First-principles data

compound & symmetry & theory & bulk modulus K [GPa] \\
\hline
HfTi₅C₃ & C2/m, no. 12 & DFT (r2SCAN) & 190 \\
UNiGe & Pnma & DFT (r2SCAN) & 94 \\
LaScTeO₆ & P312, no. 149 & DFT (r2SCAN) & 135 \\
TiTa3B8 & P6/mmm & DFT (r2SCAN) & 301 \\
LaRhSn & P-62m, no. 189 & r²SCAN+rVV10 & 104 \\
AgNb₂Se₄ & P3m1, no. 156 & r²SCAN+rVV10 & 57 \\
NiPd4Al & Cmmm & DFT (r2SCAN) & 178 \\
CaMgSn & Pnma, no. 62 & DFT (r2SCAN) & 44 \\